Simulation summary

tetragonal MgY4Te5 [I4/m] by PET-OMat-S (machine-learned potential) -> elastic modulus C44 11.60 GPa, Poisson's ratio from the Hill-averaged bulk and shear moduli 0.334, longitudinal sound speed in the polycrystalline material 3.728 km s⁻¹, transverse wave speed cT in a polycrystalline solid 1.861 km s⁻¹, ΘD (elastic) 202.4 K
hexagonal VTaGe [P-62m] by MACE-MPA-0 (machine-learned potential) -> elastic modulus C44 119.7 GPa, ω_max(Γ) of the simulation cell 296.8 cm^-1, Poisson's ratio from the Hill-averaged bulk and shear moduli 0.294, longitudinal sound speed in the polycrystalline material 5.356 km s⁻¹, transverse wave speed cT in a polycrystalline solid 2.892 km s⁻¹, ΘD (elastic) 388.3 K
Sr2AsAt [R-3m] by r²SCAN -> elastic modulus C44 16.64 GPa, Poisson's ratio from the Hill-averaged bulk and shear moduli 0.240, longitudinal sound speed in the polycrystalline material 3.199 km s⁻¹, transverse wave speed cT in a polycrystalline solid 1.870 km s⁻¹, ΘD (elastic) 184.4 K
tetragonal Fe2CoPt3 [P4/mmm] by EAM (force field) -> elastic modulus C44 91.05 GPa, Poisson's ratio from the Hill-averaged bulk and shear moduli 0.374
hexagonal Hf3PtAl3Ge2 [P-62m] by SevenNet-0 (machine-learned potential) -> elastic modulus C44 26.42 GPa, Poisson's ratio from the Hill-averaged bulk and shear moduli 0.402, longitudinal sound speed in the polycrystalline material 3.765 km s⁻¹, transverse wave speed cT in a polycrystalline solid 1.524 km s⁻¹, ΘD (elastic) 198.4 K
TiNb2Mo6 [P-31m] by SevenNet-0 (machine-learned potential) -> elastic modulus C44 35.16 GPa, ω_max(Γ) of the simulation cell 234.3 cm^-1, Poisson's ratio from the Hill-averaged bulk and shear moduli 0.418, longitudinal sound speed in the polycrystalline material 5.570 km s⁻¹, transverse wave speed cT in a polycrystalline solid 2.088 km s⁻¹, ΘD (elastic) 277.4 K
cubic BaCaZnIn [F-43m] by r²SCAN -> elastic modulus C44 21.18 GPa, Poisson's ratio from the Hill-averaged bulk and shear moduli 0.270, longitudinal sound speed in the polycrystalline material 3.298 km s⁻¹, transverse wave speed cT in a polycrystalline solid 1.853 km s⁻¹, ΘD (elastic) 193.7 K
trigonal Sn3S5Se [P31m] by SevenNet-l3i5+D3(BJ) (machine-learned potential) -> elastic modulus C44 9.08 GPa, Poisson's ratio from the Hill-averaged bulk and shear moduli 0.267
Cd4Al3GaAs4S4 [R3m] by PBEsol -> elastic modulus C44 24.18 GPa, ω_max(Γ) of the simulation cell 405.3 cm^-1, energy of mixing ΔE_mix (reference states: CdGaAsS and CdAlAsS, both in space group R3m) 0.723 meV per atom, Poisson's ratio from the Hill-averaged bulk and shear moduli 0.312, longitudinal sound speed in the polycrystalline material 4.787 km s⁻¹, transverse wave speed cT in a polycrystalline solid 2.504 km s⁻¹
Ta4NbW5 [P4/mmm] by PET-MAD-S 1.6 (machine-learned potential) -> elastic modulus C44 64.19 GPa, Poisson's ratio from the Hill-averaged bulk and shear moduli 0.355, longitudinal sound speed in the polycrystalline material 3.888 km s⁻¹, transverse wave speed cT in a polycrystalline solid 1.845 km s⁻¹, ΘD (elastic) 240.9 K
tetragonal Hf3Fe2Cu [P4/mmm] by SevenNet-0 (machine-learned potential) -> elastic modulus C44 7.94 GPa, Poisson's ratio from the Hill-averaged bulk and shear moduli 0.454, longitudinal sound speed in the polycrystalline material 3.635 km s⁻¹, transverse wave speed cT in a polycrystalline solid 1.055 km s⁻¹, ΘD (elastic) 141.8 K
trigonal Li2SrO2 [P-3m1] by rigid-ion Morse (force field) -> elastic modulus C44 53.24 GPa, Poisson's ratio from the Hill-averaged bulk and shear moduli 0.281, longitudinal sound speed in the polycrystalline material 6.234 km s⁻¹, transverse wave speed cT in a polycrystalline solid 3.442 km s⁻¹, ΘD (elastic) 502.5 K